{"compound": "YAg4Au", "space_group": "F-43m", "method": "DFT-r2SCAN", "ratio of absorption cross-section to particle volume for a small sphere suspended in water at wavelengths of 400 to 700 nm [μm²/μm³]": 22, "ratio of absorption cross-section to particle volume for a small sphere suspended in water at wavelengths of 700 to 1350 nm [μm²/μm³]": 6.9}
{"compound": "Ca3Ga2Sn4", "space_group": "C2/m, monoclinic", "method": "DFT-r2SCAN", "ratio of absorption cross-section to particle volume for a small sphere suspended in water at wavelengths of 400 to 700 nm [μm²/μm³]": 10, "ratio of absorption cross-section to particle volume for a small sphere suspended in water at wavelengths of 700 to 1350 nm [μm²/μm³]": 3.7}
{"compound": "La2PtCu3As4", "space_group": "P-4m2, tetragonal", "method": "DFT-r2SCAN", "ratio of absorption cross-section to particle volume for a small sphere suspended in water at wavelengths of 400 to 700 nm [μm²/μm³]": 15, "ratio of absorption cross-section to particle volume for a small sphere suspended in water at wavelengths of 700 to 1350 nm [μm²/μm³]": 5.8}
{"compound": "La2CoZnIn", "space_group": "P4/mmm, tetragonal", "method": "DFT-r2SCAN", "ratio of absorption cross-section to particle volume for a small sphere suspended in water at wavelengths of 400 to 700 nm [μm²/μm³]": 20, "ratio of absorption cross-section to particle volume for a small sphere suspended in water at wavelengths of 700 to 1350 nm [μm²/μm³]": 5.1}